First-principles data

transition-state theory on rev-vdW-DF2//r²SCAN+rVV10 run on otherwise clean AlSb(110), reaction CH3* + H* → CH4(g) (recombinative desorption) at two top atoms that face each other across a trough (Al-CH3 and Sb-H), 1.61 nm² cell (remark: r2SCAN+rVV10 missed its lab check on barriers) finished: log k (base 10, s⁻¹), 400 °C = 5.0, log k (base 10, s⁻¹), 550 °C = 6.3, log k (base 10, s⁻¹), 700 °C = 7.2
PBEsol ΔSCF on r²SCAN geometries run on monoclinic ZrO2(010) between TiN(001) electrodes with 5.5 more O per nm², N atom (bonded to 6 Ti at 2.10 to 2.20 Å; 2.9 Å from the defect's centre; 4.3 Å into the electrode from the electrode's other outer plane) at O on N's site (4.3 Å into the electrode from the electrode's outer plane) in a stack (remark: atoms' shifts narrowly missed their lab check; one small model of the interface) finished: N 1s BE (vs. EF, calibrated to one measured line) = 397.35 eV, N 1s BE shift vs. the mean BE inside the defect-free electrode = -0.05 eV, N 1s initial-state shift with respect to the average binding energy in the electrode interior of the defect-free stack = -0.05 eV, screening contribution to the N 1s binding-energy shift, referenced to the average inside the electrode of the defect-free stack = 0.00 eV